Computed values

At the r²SCAN level, GaAg3Sr4 (Pmm2) shows a formation energy from the elements of -0.32 eV/atom. According to HSE, Lu2SbBi (R-3m) has a formation energy from the elements of -1.09 eV/atom. According to GGA-PBEsol, Cu2GdO4 (I41/a) has a formation energy from the elements of -1.71 eV/atom. According to LDA, Rh2Cr (Pnma) (remark: doubtful: it includes the strain energy of another functional's geometry) has a formation energy from the elements of -0.12 eV/atom. At the rVV10 level, C3H3BrN2Se3 (P21/m) shows a formation energy from the elements of 0.22 eV/atom. According to PET-OMat-S (machine-learned potential), Cr3V5 (P4/mmm) has a formation energy from the elements of -0.07 eV/atom. According to GGA-PBEsol, ordered NaBr0.5I0.5 (P4/mmm) has a formation energy from the elements of -1.52 eV/atom. At the BLYP level, TaCu3Se4 (I-42m) (remark: doubtful: it includes the strain energy of another functional's geometry) shows a formation energy from the elements of -0.42 eV/atom.